With PBEsol on r2SCAN+rVV10 geometries, we obtain for free-standing TiO2 in the rutile structure (P42/mnm, (110) slab, thickness = 6 cation layers) (2×1 cell, bare, doped with 2 Lu for Ti and 1 O vacancy per 38 Å² cell, dopants in the outermost cation layer) (remark: the same calculation in r2SCAN+rVV10 missed its lab check) an E(Lu at site) − E(Lu at mid-film), negative if favorable of -0.554 eV per Lu.

With r2SCAN+rVV10, we obtain for an unsupported 6-cation-layer (100) slab cleaved from ferroelectric o-HfO2 (Pca21) (polar axis c, 1×2 cell, bare, doped with 2 Lu for Hf and 1 O vacancy per 51 Å² cell, dopants in the outermost cation layer) (remark: this method missed its lab check; the doped film is only metastable; the doped film is only metastable with the dopants in the middle; includes a rearrangement of a face with the dopants in the middle) an E(Lu at site) − E(Lu at mid-film), negative if favorable of -0.465 eV per Lu.